We ran DFT (LDA) on the SnGe3S2Se2(11-20) surface [R3m] (t_film = 3.9 Å) and found that its surface formation energy is 0.34 J/m2.
When a neutral Ca vacancy in Ca2LuSbO6 [R-3] (40-atom cell, from the pure elements) is calculated with DFT-r2SCAN, the formation energy E_f is 9.68 eV.
We ran r²SCAN+SOC on the Rb2ZnAsH(100) surface [P21/m] (t_film = 13.4 Å) and found that its surface formation energy is 0.13 J/m2.
We ran DFT-r2SCAN on a S_Te center (site 2 of 7) in HfPd3Te7Se [P3m1] (1/21 substitution) (remark: doubtful: it includes the strain energy of another functional's geometry) and found that its energy of substitution is 0.24 eV.
When Y10CdAg [I4/mmm] is calculated with PET-MAD-S 1.6 (machine-learned potential), the volume per atom is 30.6 Å³/atom.
We ran r²SCAN+SOC on IrPt11Ag4 [P4/mmm] (middle pair) and found that its D(E) averaged from about 0.4 eV below to about 0.4 eV above EF is 0.860 states/eV per atom.
When N substituting for Se in Ta2Se [P4/nmm] (1 in 8) is calculated with PET-MAD-S 1.6 (machine-learned potential) (remark: doubtful: it includes the strain energy of another functional's geometry), the energy of substitution is 0.05 eV.
When the (001) surface of Au4Ag3In2 [C2/m] (8.4 Å film) is calculated with DFT-HSE06, the calculated electronic band gap is 0.00 eV.
We ran DFT-r2SCAN on a (001) slab of VFe2Pt2 (thickness ≈ 8 Å, indexed as {110} in the underlying tetragonal cell) (remark: doubtful) and found that its D(E) averaged from about 0.2 eV below to about 0.2 eV above EF is 0.737 states/eV per atom, its spin polarization P close to the Fermi level is -43.15 % and its largest atomic spin magnetic moment is 3.105 Bohr magnetons.
When Bi substituting for Se (site 1 of 4) in Zn3Al2Se6 [R3] (1 in 24) is calculated with EV93, the calculated maximum bandgap in the neighbourhood of the Fermi energy is 1.642 eV and the calculated HOMO-LUMO gap is 0.000 eV.
We ran DFT-r2SCAN on V7Ru5 [Cmmm] and found that its calculated electronic band gap is 0.00 eV.
We ran DFT-PBEsol on TaMoFe4 [P-3m1] (remark: doubtful) and found that its lowest optical phonon frequency at Γ (imaginary shown as negative) is 91.57 cm^-1.
We ran DFT-PBEsol on a V_As[0] center (site 1 of 2) in Y8GeAs4S3 [R-3m] (32-atom supercell) and found that its D(E) averaged from about 0.4 eV below to about 0.4 eV above EF is 0.295 states/eV per atom.
We ran MACE-MPA-0 (machine-learned potential) on Ag2Cr2SnS6 [C2/m] and found that its G_VRH is 15.79 GPa, its E_Hill is 43.20 GPa, its Poisson's ratio (Voigt–Reuss–Hill average) is 0.368, its polycrystalline longitudinal sound velocity is 4.245 km s⁻¹, its vt (polycrystal) is 1.939 km s⁻¹ and its θD^el is 229.9 K.
When PdPt3Ge2 [Pmc21] is calculated with r²SCAN+SOC (remark: doubtful: it includes the strain energy of another functional's geometry), the enthalpy of formation is -0.39 eV per atom.
When the In3Se(10-10) surface [R-3m] (t_film = 4.5 Å) is calculated with DFT (LDA), the calculated electronic band gap is 0.00 eV.
We ran DFT-PBEsol on Ti4CoNi3Si4 [Pm] and found that its calculated electronic band gap is 0.00 eV.
When the (11-20) surface of Sc4Pt2AuAg [R-3m] (11.7 Å film) is calculated with DFT (LDA) (remark: doubtful: it includes the strain energy of another functional's geometry), the surface formation energy is 1.52 J/m2.
We ran DFT-r2SCAN on B substituting for C (3-fold site) in Y2Cr2C3 [C2/m] (1 in 12) and found that its D(E) averaged from about 0.4 eV below to about 0.4 eV above EF is 0.577 states/eV per atom.
When Hf3Zr2CN4 [I4mm] is calculated with PET-OMat-S (machine-learned potential), the G_VRH is 147.8 GPa, the E_Hill is 368.0 GPa, the second-order elastic constant C11 is 427.5 GPa, the second-order elastic constant C12 is 182.1 GPa, the second-order elastic constant C13 is 109.2 GPa and the second-order elastic constant C33 is 504.1 GPa.
When a neutral Sb vacancy (5-fold site) in Ba2Cu4SnSb3 [P-4m2] (30-atom cell) is calculated with DFT-r2SCAN, the D(E) averaged from about 0.4 eV below to about 0.4 eV above EF is 0.360 states/eV per atom.
We ran DFT-r2SCAN on the Zr4SiC2P(11-20) surface [P-6m2] (t_film = 6.7 Å) and found that its D(E) averaged from about 0.2 eV below to about 0.2 eV above EF is 0.506 states/eV per atom.
We ran DFT-PBEsol on Sn substituting for Ga in Hf3Co3Ga [Cmcm] (1 in 6) and found that its D(E) averaged from about 0.4 eV below to about 0.4 eV above EF is 0.827 states/eV per atom.
When a W_Zr center in MgSc2Zr [P4/mmm] (1/8 substitution) is calculated with optB88-vdW (remark: doubtful: it includes the strain energy of another functional's geometry), the energy of substitution is 0.83 eV.
When Hf2TiVTa4Ge4 [Amm2] is calculated with BEEF-vdW, the volume per atom is 17.8 Å³/atom.
When Sc2BiSbO8 [Cmmm] is calculated with DFT-HSE06, the calculated direct band gap is 2.150 eV and the hole eff. mass (directional harmonic avg.) is 1.652 mₑ.
When the Ca4Se3(11-20) surface [R-3m] (t_film = 10.3 Å) is calculated with DFT-r2SCAN, the calculated electronic band gap is 0.00 eV.
When Cd4Zn3S7 [Imm2] is calculated with WC (remark: doubtful: it includes the strain energy of another functional's geometry), the enthalpy of formation is -0.77 eV per atom.
We ran SevenNet-l3i5 (machine-learned potential) on a H_i[0] center in Sc5AlN6 [Cmmm] (24-atom supercell, referenced to the pure elements) and found that its formation energy E_f is 0.83 eV.
We ran r²SCAN+rVV10 on the (11-20) surface of TiRhZn [P-3m1] (8.7 Å film) and found that its vacuum work function is 4.33 eV.
We ran DFT-PBEsol on a Ga_Cd center in Pb5CdS6 [P-3m1] (1/4 substitution) (remark: doubtful: the moment doesn't fit the electron count, so bands are partly filled on this k-mesh) and found that its net spin magnetisation per cell is 0.778 Bohr magnetons and its largest atomic spin magnetic moment is 0.177 Bohr magnetons.
We ran DFT-PBEsol on a Pb_Sc center in thortveitite-type Sc2Si2O7 (1/6 substitution) and found that its net spin magnetisation per cell is 0.999 Bohr magnetons and its largest atomic spin magnetic moment is 0.256 Bohr magnetons.